Calculated properties

Compound & System & Functional & Remark & Result \\
\hline
bare AlN(10-10) & C atom (in C5H7O2; bonded to 3 H and C; C-C 1.49 Å) of reacted acetylacetone (enol) (split into C5H7O2 (on Al and N) and H (on N)), coverage 1.08 per nm² & r2SCAN ΔSCF on r2SCAN+rVV10 geometries & its lab check passed, but had no case like this; other products may be lower & C 1s XPS peak position on a binding-energy scale zeroed at the adsorbate-free surface's vacuum level and calibrated with one measured line 289.53 eV \\
clean monoclinic HfO2(001) surface & C atom (in C5H7O2; bonded to 3 H and C; one of 2 alike) of reacted acetylacetone (enol) (split into C5H7O2 (on Hf) and H (on O)), surface concentration Γ = 0.95 nm⁻² & HSE06 ΔSCF on r2SCAN+rVV10 geometries & its lab check passed, but had no case like this; the surface is metastable, as it has a lower form; other products may be lower & C 1s XPS peak position on a binding-energy scale zeroed at the adsorbate-free surface's vacuum level and calibrated with one measured line 291.01 eV \\
TiSi2(001) (Strukturbericht C54, clean surface) & C atom (in C4F5; bonded to 2 C, and to Ti of the surface) of reacted octafluorocyclobutane (split into F (on Ti), C4F5 (on Ti) and 2 × F (on Si and Ti)), surface concentration Γ = 0.64 nm⁻² & PBEsol ΔSCF on r2SCAN+rVV10 geometries & its lab check passed, but had no case like this; the thin slab distorts; the surface is metastable, as it has a lower form; other products may be lower & BE(C 1s) relative to the Fermi edge with single-line experimental calibration 283.54 eV \\
α-cristobalite SiO2 (101) with silanol number αOH = 4.9 nm⁻² (single silanols) & C atom (in C2H2; bonded to H and C, and to Si of the surface) of reacted C2H2 (turned into C2H3O (with OH from the slab, on Si)), surface concentration Γ = 0.61 nm⁻² & HSE06 ΔSCF on r2SCAN+rVV10 geometries & its lab check passed, but had no case like this; other products may be lower & C 1s XPS peak position on a binding-energy scale zeroed at the adsorbate-free surface's vacuum level and calibrated with one measured line 289.63 eV \\
clean (0001) surface of ruthenium & C atom (in C4H4S; bonded to H and C, and to 3 Ru of the surface) of reacted thiophene (rearranged), surface concentration Γ = 0.99 nm⁻² & r2SCAN ΔSCF on r2SCAN+rVV10 geometries & its lab check passed, but had no case like this; other products may be lower & BE(C 1s) relative to the Fermi edge with single-line experimental calibration 284.12 eV \\
bare NiSi (010) substrate (Pnma axes, b < a, c) & C atom (bonded to 2 F and C, and to Si of the surface; one of 2 alike) of intact adsorbed hexafluorobutadiene, surface concentration Γ = 0.89 nm⁻² & RPBE ΔSCF on r2SCAN+rVV10 geometries & its lab check passed, but had no case like this; the thin slab distorts; the surface is metastable, as it has a lower form; at best metastable, as a reacted form is lower & BE(C 1s) relative to the Fermi edge with single-line experimental calibration 288.16 eV \\
pristine NiAl (110) facet & C atom (bonded to 2 C and N) of intact adsorbed aniline, surface concentration Γ = 1.08 nm⁻² & PBEsol ΔSCF on r2SCAN+rVV10 geometries & its lab check passed, but had no case like this & BE(C 1s) relative to the Fermi edge with single-line experimental calibration 285.87 eV \\
hydroxylated hexagonal La2O3(0001), with 10.0 OH per nm² & C atom (in C2H5S; bonded to 2 H, C and S) of reacted EtSH (split into C2H5S (on La) and H (on O)), coverage 0.83 per nm² & PBEsol ΔSCF on r2SCAN+rVV10 geometries & its lab check passed, but had no case like this; one of several forms of this termination; the surface is metastable, as it has a lower form; other products may be lower; a little less sure, as it converged slowly & C 1s XPS peak position on a binding-energy scale zeroed at the adsorbate-free surface's vacuum level and calibrated with one measured line 289.09 eV \\
gaseous 2,4-dimethyl-1,3-pentadiene (Hdmpd) & C atom (bonded to 3 C; the lower in binding energy of 2 such), free molecule & r2SCAN ΔSCF on r2SCAN+rVV10 geometries & - & C 1s CEBE (vs. vacuum, calibrated to one measured line) 290.22 eV; C 1s chemical shift referenced to the carbon atom bonded to 4 H in the free CH4 molecule -0.62 eV; C 1s initial-state shift vs. C bound to 4 H in CH4(g) 0.93 eV; final-state term of ΔBE(C 1s) vs. gas-phase CH4 (reference C bonded to 4 H) -1.55 eV \\
β-Si3N4(0001) surface with 6.0 NH2 and 6.0 NH groups per nm² & C atom (in C8H11O2Si; bonded to 2 C and Si) of the adsorbed product of the step N-H* + SiPh(OMe)3 → N-SiPh(OMe)2* + MeOH, surface concentration Γ = 0.67 nm⁻² & HSE06 ΔSCF on r2SCAN+rVV10 geometries & its lab check passed, but had no case like this; the product may have lower forms & C 1s XPS peak position on a binding-energy scale zeroed at the adsorbate-free surface's vacuum level and calibrated with one measured line 288.56 eV \\
bare W(110) & C atom (in C8H23N4Ti; bonded to 2 H and N, and to 3 W of the surface; one of 2 alike) of reacted Ti(NMe2)4 (split into C8H23N4Ti (on W) and H (on W)), coverage 0.88 per nm² & RPBE ΔSCF on r2SCAN+rVV10 geometries & its lab check passed, but had no case like this; other products may be lower & BE(C 1s) relative to the Fermi edge with single-line experimental calibration 285.47 eV \\
OH-terminated amorphous Al2O3 (7.2 OH nm⁻²) & C atom (in C2H5Zn; bonded to 2 H, C and Zn) of reacted ZnEt2 (split into C2H5Zn (on O) and C2H5 (on Al)), surface concentration Γ = 0.45 nm⁻² & PBEsol ΔSCF on r2SCAN+rVV10 geometries & its lab check passed, but had no case like this; one small patch, and a learned potential made the glass; the surface is metastable, as it has a lower form; other products may be lower & C 1s XPS peak position on a binding-energy scale zeroed at the adsorbate-free surface's vacuum level and calibrated with one measured line 288.65 eV \\
clean (111) surface of rhodium & C atom (in C4H4S; bonded to H and C, and to 2 Rh of the surface) of reacted thiophene (rearranged), surface concentration Γ = 1.01 nm⁻² & RPBE ΔSCF on r2SCAN+rVV10 geometries & its lab check passed, but had no case like this; other products may be lower & BE(C 1s) relative to the Fermi edge with single-line experimental calibration 283.58 eV \\
gaseous phenol & C atom (bonded to H and 2 C; the highest in binding energy of 3 such; one of 2 alike), free molecule & PBEsol ΔSCF on r2SCAN+rVV10 geometries & - & C 1s CEBE (vs. vacuum, calibrated to one measured line) 290.40 eV; C 1s chemical shift referenced to the carbon atom bonded to 4 H in the free CH4 molecule -0.44 eV \\
Mo(110) with one threefold-site O atom per two top-layer Mo atoms (2×1 periodicity) & C atom (in C2H6N; bonded to 3 H and N; one of 2 alike) of reacted HfCp(NMe2)3 (split into C9H17HfN2 (on Mo and O) and C2H6N (on Mo)), surface concentration Γ = 0.89 nm⁻² & r2SCAN ΔSCF on r2SCAN+rVV10 geometries & its lab check passed, but had no case like this; other products may be lower & BE(C 1s) relative to the Fermi edge with single-line experimental calibration 285.24 eV \\
CoSi2(111) without adsorbates, its outer trilayer consisting of one Co plane between two Si planes & C atom (in C5MoO5; bonded to O and Mo; one of 5 alike) of reacted Mo(CO)6 (split into C5MoO5 (on Co and Si) and CO (on Co)), surface concentration Γ = 0.91 nm⁻² & RPBE ΔSCF on r2SCAN+rVV10 geometries & its lab check passed, but had no case like this; other products may be lower & BE(C 1s) relative to the Fermi edge with single-line experimental calibration 285.86 eV \\